compound  space group  method  result
SrZnSn  #194  r²SCAN  shear modulus 34.2 GPa; Young's modulus 81.3 GPa; Poisson ratio 0.19; density 5.33 g/cm³; hydrostatic bulk modulus 40.8 GPa; universal anisotropy index 0.56
Rb<sub>2</sub>SrP<sub>4</sub>O<sub>12</sub>  #82  r²SCAN shifted to the HSE06 gap  refractive index at long wavelengths 1.55; electronic permittivity 2.39; refractive index at 589 nm 1.56; birefringence at long wavelengths 0.012; birefringence at 589 nm 0.012; Abbe number 83